* YS2 (C2/m), on the lattice of LuS2: r²SCAN Debye temperature Θ_D from the average sound velocity 359.7 K